DFT results

- NaAg2GeF8 in #10: HSE06 calculated minimum direct band gap 1.28 eV
- C10H6Cl6N2Zn in P-4b2: HSE06 calculated minimum direct band gap 4.53 eV, calculated electronic band gap E_g with SOC included 4.33 eV
- Fr2VCl5 in #123: HSE06 calculated minimum direct band gap 3.14 eV, calculated electronic band gap E_g with SOC included 3.03 eV
- Ca3VCl8 in #166: HSE06 calculated minimum direct band gap 4.35 eV
- MgCrO4 (magnesium chromate(VI)) in #63: HSE06 calculated minimum direct band gap 3.88 eV, calculated electronic band gap E_g with SOC included 3.78 eV
- FrIF6 in #148: HSE06 calculated minimum direct band gap 5.28 eV, calculated electronic band gap E_g with SOC included 4.80 eV, calculated smallest same-k valence-to-conduction gap with SOC 4.80 eV
- Aurivillius-phase SrBi2Ta2O9 in Cmc21: HSE06 calculated minimum direct band gap 3.78 eV, calculated electronic band gap E_g with SOC included 3.77 eV, calculated smallest same-k valence-to-conduction gap with SOC 3.82 eV [observed: band gap = 3.94 eV (photoconductivity)]
- K3TlCe3S8 in #166: HSE06 calculated minimum direct band gap 0.77 eV
- Mn3Fe2O8 in #31: HSE06 calculated minimum direct band gap 0.57 eV
- CaPrO(BO3) in #62: r²SCAN (remark: 4f levels left out) calculated minimum direct band gap 4.41 eV
- CaCeNb2O8 in #82: HSE06 calculated minimum direct band gap 3.24 eV, calculated electronic band gap E_g with SOC included 3.08 eV, calculated smallest same-k valence-to-conduction gap with SOC 3.11 eV
- Rb4SbBr in C2/c: r²SCAN+rVV10 calculated minimum direct band gap 0.38 eV, calculated electronic band gap E_g with SOC included 0.20 eV